Computed values

tetragonal Zn2AgPt9 (P4/mmm) by r²SCAN -> enthalpy of formation -0.25 eV atom⁻¹
orthorhombic Ta2Th2O9 (C2221) by r²SCAN -> enthalpy of formation -3.59 eV atom⁻¹
orthorhombic AsTe3 (Cmmm) by r2SCAN+rVV10 -> enthalpy of formation 0.11 eV atom⁻¹
orthorhombic AlScB4 (Pbam) by r²SCAN -> enthalpy of formation -0.54 eV atom⁻¹
tetragonal RhRe4Ti5 (P4/mmm) by r²SCAN -> enthalpy of formation -0.56 eV atom⁻¹
cubic Zn3CaK4F12 (Im-3m) by r²SCAN -> enthalpy of formation -3.04 eV atom⁻¹
orthorhombic Ru5Sc6 (Immm) by r²SCAN -> enthalpy of formation -0.50 eV atom⁻¹
rhombohedral In2MgSr4 (R-3m) by r²SCAN -> enthalpy of formation -0.34 eV atom⁻¹
tetragonal Ga2AgMg (I4/mmm) by r²SCAN -> enthalpy of formation -0.07 eV atom⁻¹
tetragonal AgPd4La2As3 (P-4m2) by r²SCAN -> enthalpy of formation -0.90 eV atom⁻¹
tetragonal Al4Ni3Mn (P4/mmm) by r²SCAN -> enthalpy of formation -0.58 eV atom⁻¹
Cs2Yb2AsP (P4mm) by r2SCAN+rVV10 -> enthalpy of formation -1.02 eV atom⁻¹
orthorhombic USr3S7 (Imm2) by r2SCAN+rVV10 -> enthalpy of formation -1.85 eV atom⁻¹
Ti3V2As3 (P63/mcm) by r²SCAN -> enthalpy of formation -0.81 eV atom⁻¹
orthorhombic SnY6Si2 (Immm) by r²SCAN -> enthalpy of formation -0.68 eV atom⁻¹
tetragonal CeLiSb2 (P4/nmm) by r2SCAN+rVV10 -> enthalpy of formation -0.95 eV atom⁻¹
orthorhombic Ni5Sb (Cmmm) by r²SCAN -> enthalpy of formation -0.02 eV atom⁻¹
trigonal NpRhCdO6 (P-31c) by r²SCAN -> enthalpy of formation -1.89 eV atom⁻¹
orthorhombic Li3IO4 (Pmn21) by r²SCAN -> enthalpy of formation -1.42 eV atom⁻¹
orthorhombic ThTl3F7 (Cmcm) by r²SCAN -> enthalpy of formation -3.09 eV atom⁻¹
PdTcBr6 (C2/m) by r2SCAN+rVV10 -> enthalpy of formation -0.46 eV atom⁻¹
La6CoGa2 (P-62m) by r²SCAN -> enthalpy of formation -0.29 eV atom⁻¹
monoclinic Au12AgPd5 (C2/m) by r²SCAN -> enthalpy of formation -0.10 eV atom⁻¹
tetragonal GaTiY (P4/nmm) by r²SCAN -> enthalpy of formation -0.50 eV atom⁻¹
monoclinic HfNa2S3 (C2/m) by r²SCAN -> enthalpy of formation -1.72 eV atom⁻¹
monoclinic Zn2TlCsCl6 (C2/c) by r2SCAN+rVV10 -> enthalpy of formation -1.57 eV atom⁻¹
tetragonal PdYAsO (P4/nmm) by r²SCAN -> enthalpy of formation -1.99 eV atom⁻¹
tetragonal VK2RbO4 (I-42m) by r²SCAN -> enthalpy of formation -2.33 eV atom⁻¹
Cs2MnAlTe4 (Fddd) by r2SCAN+rVV10 -> enthalpy of formation -0.89 eV atom⁻¹
Zr2RhCu (P21/m) by r²SCAN -> enthalpy of formation -0.53 eV atom⁻¹
rhombohedral Mn3Mo3Si2 (R32) by r²SCAN -> enthalpy of formation -0.17 eV atom⁻¹
CaNiCuAs2 (I-4m2) by r²SCAN -> enthalpy of formation -0.64 eV atom⁻¹